Calculated properties

a-InGaZnO4 (low density, 5.24 g/cc), O atom (bonded to 2 In and 1 Zn; 3.27 Å from the defect) at an O vacancy holding one H (charge -1; as H on metal; the missing O was bonded to 2 Ga and 1 Zn; nearest metals Ga at 1.8 Å, Ga at 1.9 Å, Zn at 2.4 Å, Zn at 3.1 Å and Zn at 3.3 Å)
functional: LAK on r²SCAN geometries
remark: such values missed their lab check; a learned potential made the glass; metals trap two of the electrons, and in HSE06 such forms are almost never as stable as charge +1
¹⁷O QCC (C_Q): 3.68 MHz

3C-SiC [F-43m], S on C's site
functional: hybrid DFT (HSE06)
S–Si nearest-neighbour bond length for charge +1: 2.19 Å
S off-site displacement, q = +1: 0.01 Å

amorphous Al2O3 surface bearing 7.2 OH groups per nm², reaction [C2H3O2]* + AlMe2(OiPr) → Me* + [C2H3O2]AlMe(OiPr)* (AlMe2(OiPr) = isopropoxodimethylaluminium) at a full inhibitor layer of acetic acid (bound by AcOH + OH* → C2H3O2* + H2O; 5.4 per nm²), less one molecule per cell,, cell footprint 1.11 nm²
functional: HSE06-D3(BJ)//r²SCAN+rVV10
remark: not checked against measurements; one patch of a glass that a learned potential made; the reference layer relaxed to a lower form; the slab has a lower form
reaction energy from the separated reactants to the adsorbed products: -0.37 eV

CCHCCHCO* dissociation into CHCCHC* and CO* on Ni(111)
functional: harmonic transition-state theory on optB88-vdW//rev-vdW-DF2
remark: the same calculation in rev-vdW-DF2 missed its lab check on barriers
log10 of the rate constant of the forward reaction in s⁻¹ at 200 °C: 6.0
log10 of the rate constant of the forward reaction in s⁻¹ at 300 °C: 7.4
log10 of the rate constant of the forward reaction in s⁻¹ at 400 °C: 8.3
log10 of the reverse rate coefficient in s⁻¹ per surface site at 300 °C, for unit coverages of the reacting species: -0.1

hydrogen-passivated Si0.5Ge0.5(100)-2×1 surface (one H on each dimer atom), C atom (in C3H7O2; bonded to 2 H and 2 C) of reacted EtCOOH (turned into C3H7O2 (with H from the slab, on Si)), coverage 0.82 × 10¹⁴ cm⁻²
functional: r²SCAN ΔSCF on r²SCAN+rVV10 geometries
remark: not checked against measurements; one random arrangement of the alloy; other products may be lower
core-level C 1s binding-energy shift (relative to C bonded to 2 H and 2 C in gaseous EtCOOH): -1.55 eV
initial-state part of the C 1s shift (relative to C bonded to 2 H and 2 C in gaseous EtCOOH): -0.12 eV
final-state (screening) part of the C 1s shift (relative to C bonded to 2 H and 2 C in gaseous EtCOOH): -1.43 eV

gas-phase dissociative ionization e⁻ + ZnMeF → ZnF⁺ + CH3 + 2 e⁻
functional: r²SCAN-D4//ωB97X-D3(BJ)
remark: not checked against measurements
thermochemical onset at 0 K: 12.73 eV

gas-phase dissociative ionization e⁻ + Mo(CO)3(CNMe) → Mo(CO)2(CNMe) + CO⁺ + 2 e⁻, CNMe: methyl isocyanide
functional: ωB97M-V//ωB97X-D3(BJ)
remark: not checked against measurements
thermochemical onset at 0 K: 15.94 eV

GeSi3 [P-4m2], Ca on Si's site, an ordered alloy, on the 2g site with 2 Si + 2 Ge neighbours at a mean 2.38 Å
functional: hybrid DFT (HSE06)
remark: may be too deep; unreliable, as a larger cell changes the relaxation energy greatly; this method missed its lab check on levels
lattice reorganization energy λ (e⁻ capture, initial q = 0): 0.10 eV
mean phonon energy ħω for electron capture at q = 0: 29 meV

second transition state in the aqueous cleavage of the Si-Si bond of SiH2(OH)-SiH2PH2 (a cluster model of phosphorus-doped silicon) by HF, 3 further explicit waters, etchant at 1 mol/L, associative path; at this point: Si-Si breaks and 2 H transfers
functional: B3LYP-D4/C-PCM
r(Si–Si_leaving): 3.479 Å
magnitude of the imaginary frequency ν‡: 86 cm-1

clean W(110) vs. a-Si3N4, σ(NH2) = 4.3 nm⁻², σ(NH) = 4.3 nm⁻², initial uptake of HfCl4 after the inhibitor dichlorodimethylsilane (100 Pa; a layer with a one-molecule gap in each cell wherever it stays), P_prec = 10 Pa
functional: transition-state theory on rev-vdW-DF2//r²SCAN+rVV10 (no better than guessing on published processes)
remark: this method missed its lab check on sticking probabilities; first steps on ideal surfaces, not a film's selectivity; one patch of a glass that a learned potential made; the limits are for a further step that takes 1 s or no time; the slab has a lower form; this approach missed its lab check on selectivity; uptake on Si3N4 is rough; uptake on W(110) may be too high
lower limit of the common logarithm of the W(110)-to-Si3N4 uptake-rate ratio at 150 °C: 0.0
upper limit of the common logarithm of the uptake rate on W(110) divided by that on Si3N4, 150 °C: 3.0

clean β-Si3N4(0001), etch step CH3Cl(g) → CH3 (on 1 N) + Cl (on 1 Si) (CH3Cl breaking its C-Cl bond), simulation cell with a 1.50 nm² cross-section parallel to the surface
functional: r²SCAN+rVV10
remark: not checked against measurements; the surface is metastable, as it has a lower form
activation barrier relative to the adsorbed state: 0.93 eV
saddle-point energy relative to the separated reactants: -0.24 eV
E_b,rev: 2.47 eV

HCOOH adsorbed on α-cristobalite SiO2(101) with 2.4 OSiMe3 and 2.4 OH per nm², coverage 0.61 per nm², reacted: C2H5O2 (with CH3 from the surface, on Si)
functional: rev-vdW-DF2//r²SCAN+rVV10
remark: not checked against measurements; one of several forms of this termination; other products may be lower
E_ads for reactive adsorption from the gas phase (negative if exothermic): -1.37 eV

zero-bias MIM junction of FE ZrO2(001) (Pca2_1) with Pd(111) on both sides, 8 cation planes thick, fcc Pd strained to fit the film, abrupt single-domain model, polarization counted from cubic fluorite, planes counted from the interface that the polarization points away from
functional: r²SCAN+rVV10
remark: not checked against measurements; the electrode is strained by up to 5.9%
layer-resolved density of states at E_F for cation layer 7: 0.0071 per eV per cation
layer-resolved density of states at E_F for cation layer 8: 0.036 per eV per cation

amorphous In-Zn-O with In:Zn = 1:3, In atom (neighbours O at 2.07, 2.22, 2.27, 2.27 and 2.37 Å; H at 1.73 Å; nearest metal Zn at 2.90 Å; 1.73 Å from the defect) at an O vacancy holding one H (charge -1; as H on metal; the missing O was bonded to 3 In and 1 Zn; nearest metals In at 1.7 Å, Zn at 2.0 Å, Zn at 2.2 Å, Zn at 2.7 Å and Zn at 3.0 Å)
functional: DFT (r2SCAN)
remark: not checked against measurements; a learned potential made the glass; it may ionize in a larger cell; metals trap two of the electrons, and in HSE06 such forms are almost never as stable as charge +1; without the cell's charged background, about 0.2 eV higher per unit of positive charge; with the core hole its sign may differ
initial-state In 1s binding energy relative to the average for indium in the defect-free film: -0.08 eV
initial-state In 1s core-level binding energy shift relative to the same atom in the defect-free structure: 0.04 eV

the reactant complex of the gas-phase ligand exchange Rh(CH2CHCH2)(CO)2 + AlH3 → RhH(CO)2 + AlH2(CH2CHCH2), singlet
functional: r²SCAN-D4//ωB97X-D3(BJ)
remark: not checked against measurements
H_rel (298 K, separated reactants as zero): -70.0 kJ/mol

neon–osmium neutral-atom pair in isolation, putative electronic ground state
functional: scalar-relativistic r²SCAN
energy difference ΔE between the second-lowest and lowest electronic configurations found at a separation of 0.9 Å: 0.84 eV
energy difference ΔE between the second-lowest and lowest electronic configurations found at a separation of 1.3 Å: 0.81 eV
energy difference ΔE between the second-lowest and lowest electronic configurations found at a separation of 1.4 Å: 0.19 eV
energy difference ΔE between the second-lowest and lowest electronic configurations found at a separation of 1.6 Å: 0.03 eV
energy difference ΔE between the second-lowest and lowest electronic configurations found at a separation of 1.8 Å: 0.47 eV
energy difference ΔE between the second-lowest and lowest electronic configurations found at a separation of 2.4 Å: 0.22 eV

reaction [Cu(C6H6O7)(H2O)3](aq) ⇌ [Cu(C6H5O7)(H2O)3]⁻(aq) + H⁺(aq), ligand, in any protonation state: citrate
functional: ωB97M-V/SMD//B3LYP-D4 with 12 explicit outer waters
remark: this method missed its lab check; the method's mean absolute error on like measurements is 1.6 log units
acidity constant pK_a at 25 °C: 2.7
standard reaction Gibbs energy at 25 °C: 15.6 kJ/mol

[Ta(C6H4O2)2(OH)(H2O)2] in water, pentagonal bipyramidal, singlet, ligand bound by 4 phenolic O; ligand, in any protonation state: catecholate
functional: ωB97M-V/SMD//B3LYP-D4 with no outer waters
intrinsic atomic orbital partial charge on tantalum: 1.98 e
mean intrinsic atomic orbital charge per catecholate ligand: -1.02 e
⟨q_IAO⟩ of the H₂O ligands: 0.21 e
sum of IAO atomic charges over the OH ligand: -0.36 e
highest IAO charge on any H atom: 0.449 e

InCl3 on the bare RuAl(110) surface, coverage 1.00 per nm², reacted: split into InCl (on Ru) and 2 × Cl (on Al and Ru), 2 In-Cl bonds opened
functional: rev-vdW-DF2
remark: the same calculation in r2SCAN+rVV10 missed its lab check; counts from the monomer, though the vapour can be largely dimers
E_ads for reactive adsorption from the gas phase (negative if exothermic): -4.17 eV

cerium-doped Hf0.5Zr0.5O2 in the polar Pca2_1 phase, Ce on 3.12% of cation sites, 0 GPa, Zr16Hf15CeO64 quasirandom supercell, single configuration
functional: r²SCAN+rVV10
one third of the trace of the static dielectric tensor at fixed strain: 23.6
static relative permittivity ε_r along the long axis a at constant strain: 20.6
strain-clamped static dielectric constant ε_bb: 25.4
static dielectric constant parallel to the polarization axis c at constant strain: 24.8

a shorted capacitor of wurtzite Al0.67Sc0.33N (0001) on Ti-ended TiN(111) and under Al(111), 8 cation planes thick, ordered alloy with zigzag chains of the rarer cation, rock-salt TiN and fcc Al strained to fit the film, abrupt single-domain model
functional: r²SCAN+rVV10
remark: not checked against measurements; the bottom electrode is strained by up to 5.6%; an electrode reconstructed; such voltages were far off in lab checks, mostly with the wrong sign
built-in voltage V_bi (top minus bottom electron barrier, D = 0): -0.10 V

dimerized Si(100)-(2×1) with each dimer atom's dangling bond saturated by one H, ordered monolayer of the alkyne C6H10 (Si-H* + R-C≡CH → Si-CH=CHR*, R = butyl), 3.38 molecules/nm², 2 per cell
functional: optB88-vdW on rev-vdW-DF2 geometries
remark: this kind of calculation missed its lab check; such changes were mostly too negative
coating-induced vacuum level shift without band bending: -0.88 eV

R3m InGaZnO4 with 11.1% of the Ga atoms replaced by Ce (1.4×10²¹ cm⁻³), Ga and Zn ordered into separate layers, periodic impurities in the neutral charge state, lattice vectors from r2SCAN before doping, SOC off
functional: LAK on r²SCAN geometries
remark: the same calculation in HSE06 missed its lab check; dopant states pin the Fermi level, so the carrier count is an estimate
Fermi level relative to the valence band maximum: 2.639 eV
energy upshift ΔE of the fundamental absorption edge: 0.662 eV

hydrolytic P–O scission by H3O⁺(aq) in PO(OH)2-OSi(OH)3 (PSG cluster model), 3 additional explicit water molecules, 1 M etchant, associative mechanism
functional: ωB97M-V/C-PCM//B3LYP-D4
remark: this method missed its lab check; the change with temperature is unreliable; probably too high, as the hydronium must stay beside the bond
log₁₀(k_TST/s⁻¹) per bond (80 °C, [etchant] = 1 M): -6.8
log₁₀(k_TST/s⁻¹) per bond (160 °C, [etchant] = 1 M): -5.3